Task: estimate the r²SCAN+rVV10 result for Mn₄FeCoAl₂ [P4̄m2].
Answer: mass density 6.35 g/cm³, cohesive energy 4.15 eV per atom and D(EF) 0.455 per eV per atom

Task: estimate the HSE06 result for KTlCl₄ [I4₁/a].
Answer: computed smallest valence-to-conduction band separation at the same k-point 3.65 eV and computed Eg (with SOC) 3.64 eV

Task: estimate the r²SCAN+U result for CeVO4 [I41/amd] (remark: the magnetic order is undecided).
Answer: maximum local moment m_max 0.91 Bohr magnetons, volume magnetization μ0M 0.00 T and ferromagnetic stabilization energy relative to the lowest competing magnetic order -1 meV per magnetic atom

Task: estimate the r²SCAN+rVV10 result for calcium gallate [Pmmn].
Answer: computed band gap 4.0 eV